Formula & Symmetry & Functional & Magnetic moment per atom [Bohr magnetons per atom] \\
\hline
MnAg$_2$SiSe$_4$ & I$\bar{4}$, tetragonal & r²SCANh & 0.00 \\
LiRuSi2O6 & R3 & r2SCAN & 0.10 \\